At the optB88-vdW//r2SCAN+rVV10 level, the reaction [C2H5O]* + MoO2Cl2 → Cl* + [C2H5O]MoO2Cl at a full inhibitor layer of ethanol (bound by EtOH + OH* → C2H5O* + H2O; 3.4 per nm²), less one molecule per cell, on amorphous MoO₃ with an OH density of 4.1 nm⁻², as a model of native Mo oxide (1.46 nm² cell) (remark: not checked against measurements; one patch of a glass that a learned potential made) shows an overall reaction energy, separated reactants to separated products of 0.27 eV.
At the r2SCAN+rVV10 level, the reaction C6H13F3NSi* → C3H4F3* + C3H9NSi* at a full inhibitor layer of (dimethylamino)dimethyl(3,3,3-trifluoropropyl)silane (bound by SiMe2(C2H4CF3)(NMe2) → SiC6H13NF3* + CH3*; 1.3 per nm²) on bare W(110) surface (1.48 nm² cell) (remark: this method missed its lab check on layers' densities and losses; the products may lie far above their lowest places) shows a reaction energy ΔE, products in the adsorbed state of 0.13 eV.
At the HSE06-D3(BJ)//r2SCAN+rVV10 level, the reaction [C6H5N]H* + Y(MeCp)3 → [C6H5N]Y(MeCp)2* + MeCpH (Y(MeCp)3 = tris(methylcyclopentadienyl)yttrium) at a full inhibitor layer of aniline (bound by aniline + OH* → C6H6N* + H2O; 4.2 per nm²), less one molecule per cell, on amorphous HfO₂ with 6.7×10¹⁴ OH/cm² (1.19 nm² cell) (remark: not checked against measurements; one patch of a glass that a learned potential made) shows a reaction energy from the separated reactants to the adsorbed products of 0.46 eV.
At the ωB97M-V//r2SCAN+rVV10 level, the reaction O-[C5H10F3Si]* + MoO2Cl2 → O-MoOCl2(O[C5H10F3Si])* at a full inhibitor layer of (dimethylamino)dimethyl(3,3,3-trifluoropropyl)silane (bound by SiMe2(C2H4CF3)(NMe2) + H* → SiC5H10F3* + C2H7N; 2.1 per nm²) on amorphous SiO₂ with 4.1×10¹⁴ OH/cm² (1.45 nm² cell) (remark: not checked against measurements; one patch of a glass that a learned potential made; the slab has a lower form) shows a reaction energy from the separated reactants to the adsorbed products of -0.25 eV.
According to optB88-vdW//r2SCAN+rVV10, the reaction N-H* + Hf(NEtMe)4 → N-Hf(NEtMe)3* + HNEtMe (Hf(NEtMe)4 = tetrakis(ethylmethylamido)hafnium) on TiN(111) surface with 1 ML of NH at the lattice positions of the next N layer (1.47 nm² cell) (remark: not checked against measurements) has an overall reaction energy, separated reactants to separated products of -1.51 eV.
According to rev-vdW-DF2//r2SCAN+rVV10, the reaction [C4H9S]* + AlCl3 → Cl* + [C4H9S]AlCl2 at a full inhibitor layer of butanethiol (bound by BuSH → C4H9S* + ½ H2; 5.9 per nm²) on bare Mo(110) surface (1.54 nm² cell) (remark: not checked against measurements) has an overall reaction energy, separated reactants to separated products of 1.75 eV.
According to optB88-vdW//r2SCAN+rVV10, the reaction AlHMe2 → AlHMe* + Me* (AlHMe2 = hydridodimethylaluminium) at a full inhibitor layer of butanethiol (bound by BuSH → C4H9S* + ½ H2; 6.1 per nm²) on bare Cu(111) surface (1.48 nm² cell) (remark: not checked against measurements; the inhibitors move aside, over an unknown barrier) has a reaction energy from the separated reactants to the adsorbed products of 0.74 eV.
At the HSE06-D3(BJ)//r2SCAN+rVV10 level, the reaction Mo(C6H6)(C6H6·H)* + H2 → MoH(C6H6)* + C6H6·H2 on β-Si3N4(0001) with 6.0 OH and 6.0 NH per nm², carrying the product of O-H* + Mo(C6H6)2 → O-Mo(C6H6)(C6H6·H)* (1.50 nm² cell) (remark: not checked against measurements; the slab has a lower form) shows a reaction energy from the separated reactants to the adsorbed products of 0.36 eV, an overall reaction energy, separated reactants to separated products of 0.62 eV and a reaction energy for desorption of the gaseous product of 0.26 eV.
At the optB88-vdW//r2SCAN+rVV10 level, the reaction [C4H9S]* + TiBr4 → Br* + [C4H9S]TiBr3 at a full inhibitor layer of butanethiol (bound by BuSH → C4H9S* + ½ H2; 5.7 per nm²) on bare Ru(0001) surface (1.57 nm² cell) (remark: not checked against measurements) shows an overall reaction energy, separated reactants to separated products of 1.43 eV.
At the optB88-vdW//r2SCAN+rVV10 level, the reaction N-H* + MoO2Cl2 → N-MoO2Cl* + HCl on Si(100)-(2×1) with one Si–NH₂ and one Si–H per dimer and all Si–NH₂ sites along the same edge of the row (1.18 nm² cell) (remark: not checked against measurements; the adsorbed by-product has given its proton to another atom) shows a reaction energy from the separated reactants to the adsorbed products of -0.96 eV and a reaction energy for desorption of the gaseous product of 0.87 eV.